Simulation summary

## NH2/NH-terminated β-Si3N4(0001) (6.0 NH2 nm⁻², 6.0 NH nm⁻²), band of the antisymmetric Si-N stretch of NH bonded to two Si (one mode per cell) at the reacting site after the step N-H* + SiCl4 → N-SiCl3* + HCl, simulation cell of 1.5 nm²
r2SCAN+rVV10 results
remark: the product may have lower forms
avg. bond length (stretching bonds): 1.681 Å
bond-parallel Cartesian force constant k_∥ between the two bonded atoms: 24.4 eV/Å²

## α-cristobalite SiO2(101) with 4.9 single silanols per nm², band of the Si-O stretch of OH bonded to Si (the higher in wavenumber of 2 such; one mode per cell) at the reacting site after the step O-SiMe3* + SiH2(NEt2)2 → O-SiH2(NEt2)* + SiMe3(NEt2) (earlier: SiMe3(NMe2) binds at O-H and loses NMe2 as HNMe2), 1.6 nm² cell
rev-vdW-DF2 results
remark: the product may have lower forms
avg. bond length (stretching bonds): 1.627 Å

## amorphous InGaZnO4 with 6.9 OH/nm², band of the symmetric C-H stretch of CH3 bonded to C (2 modes per cell) at the reacting site before the step O-AlMe(OiPr)* + H2O → O-Al(OH)(OiPr)* + CH4 (earlier: AlMe2(OiPr) monomer binds at O-H and loses Me as CH4), simulation cell of 1.2 nm²
rev-vdW-DF2 results
remark: one small patch, and a learned potential made the glass
avg. bond length (stretching bonds): 1.103 Å

## bare Ir(111), band of the Ir-O stretch of O bonded to Ir and Ru (2 modes per cell) at the reacting site after the step RuO4 → RuO3* + O*, 1.0 nm² cell
rev-vdW-DF2 results
remark: the product may have lower forms
avg. bond length (stretching bonds): 2.010 Å

## Si(001)-(2×1) slab with the remaining surface sites passivated by hydrogen, band of the Si-H stretch of SiH bonded to three Si (one mode per cell) at the reacting site after the step H2O(g) → OH* + H* (at the two atoms of one dimer (bare Si and bare Ge)), simulation cell of 2.4 nm²
rev-vdW-DF2 results
remark: the product may have lower forms
avg. bond length (stretching bonds): 1.509 Å

## hydroxylated (-111) face of monoclinic-phase ZrO2 with bridge-bonded OH at an areal density of 4.5 nm⁻², band of the Zr-O stretch of OH bonded to Hf and Zr (one mode per cell) at the reacting site after the step O-HfCl3* + H2O → O-HfCl2(OH)* + HCl (earlier: HfCl4 binds at O-H and loses Cl as HCl), simulation cell of 1.3 nm²
rev-vdW-DF2 results
remark: the product may have lower forms
avg. bond length (stretching bonds): 2.194 Å

## adsorbate-free monoclinic WO3(001), band of the symmetric Mo-O stretch of O bonded to Mo and W (one mode per cell) at the reacting site after the step MoO2Cl2 → MoO2Cl* + Cl*, simulation cell of 1.1 nm²
rev-vdW-DF2 results
remark: the product may have lower forms
avg. bond length (stretching bonds): 1.749 Å

## OH-covered monoclinic HfO2(-111) (2.3 terminal OH nm⁻², 2.3 bridging OH nm⁻²), band of the Hf-O stretch of OH bonded to two Hf (mixed with the bend of OH bonded to two Hf; 2 modes per cell) at the reacting site after the step O-H* + TaCl5 → O-TaCl4* + HCl, simulation cell of 1.3 nm²
GGA-PBEsol results
remark: the product may have lower forms
avg. bond length (stretching bonds): 2.092 Å

## (110) face of zinc-blende ZnS covered with one H2S per outermost zinc atom, with one in three molecules dissociated into SH and H, band of the S-H stretch of weakly hydrogen-bonded SH2 bonded to Zn (the 4th highest in wavenumber of 4 such; one mode per cell), simulation cell of 1.2 nm²
GGA-PBEsol results
avg. bond length (stretching bonds): 1.393 Å

## H:Si0.5Ge0.5(100)-2×1 with both atoms of every dimer singly H-terminated, band of the Ge-H stretch of GeH bonded to three Si (one mode per cell) at the reacting site after the step Si-H* + Hf(NEtMe)4 → Si-Hf(NEtMe)3* + HNEtMe, simulation cell of 1.2 nm²
GGA-PBEsol results
remark: one random arrangement of the alloy; the product may have lower forms
avg. bond length (stretching bonds): 1.554 Å

## pristine Mo(110), band of the Ti-Cl stretch of Cl bonded to Mo and Ti (one mode per cell) at the reacting site after the step TiCl3* → TiCl2* + Cl* (earlier: TiCl4 dissociates at its bond to Cl), simulation cell of 1.1 nm²
GGA-PBEsol results
remark: the product may have lower forms
avg. bond length (stretching bonds): 2.306 Å

## bare Ag(111), band of the symmetric N-C stretch of CH3 bonded to N (one mode per cell) at the reacting site after the step SiMe3(NMe2) → SiMe3* + NMe2*, 1.2 nm² cell
r2SCAN+rVV10 results
remark: the product may have lower forms
avg. bond length (stretching bonds): 1.457 Å
bond-parallel Cartesian force constant k_∥ between the two bonded atoms: 19.0 eV/Å²